Calculated properties

[DFT-r2SCAN] Cu2CdMnS4 (space group I-42m): magnetic moment on the copper atom = -0.26 μB, magnetic moment on the manganese atom = 3.60 μB, magnetic moment on the sulfur atom = -0.11 μB
[r2SCAN+rVV10] IO3ScSr2 (space group P4/nmm): in-plane (ab) electron effective mass = 0.47 m0, conduction-band effective mass along c = 3.3 m0
[DFT-r2SCAN] La3Ir2Sn7 (space group Cmmm): imaginary part of the interband dielectric function at 0.5 eV = 46, imaginary part of the interband dielectric function at 0.75 eV = 28, imaginary part of the interband dielectric function at 1 eV = 23, imaginary part of the interband dielectric function at 1.25 eV = 24, imaginary part of the interband dielectric function at 1.5 eV = 24, imaginary part of the interband dielectric function at 2 eV = 25
[DFT-r2SCAN] Ga2Mn2Si (space group P-3m1): relative change in magnetic moment per unit volumetric strain, (dM/M)/(dV/V) = 1.04, inverse volume compressibility = 115 GPa
[DFT-r2SCAN] Au3In4SnSr2 (space group P-4m2): nearest-neighbour Au–In distance = 2.69 Å, nearest-neighbour In–Sn distance = 2.88 Å, nearest-neighbour Sr–In distance = 3.55 Å
[DFT-r2SCAN] Sc2InSn3 (space group I41/amd) (remark: metallic, and in good metals electrons carry most of the heat): K/μ = 1.66, longitudinal speed of sound = 4.35 km/s, transverse elastic wave velocity v_t = 2.51 km/s, Debye sound velocity v_D = 2.79 km/s, Debye temperature T_D = 291 K, κ_L,min = 0.64 W m⁻¹ K⁻¹
[r2SCAN + spin-orbit coupling] YTiO3Br (space group C2/m): valence-band spin splitting = 0.00 meV, valence-band linear Rashba/Dresselhaus spin-splitting coefficient = 0.00 eV Å, magnitude of the conduction-band spin splitting = 0.00 meV, linear spin-splitting coefficient of the conduction band = 0.00 eV Å
[DFT-r2SCAN] NSc2 (space group P63mc): E_f = -1.42 eV atom⁻¹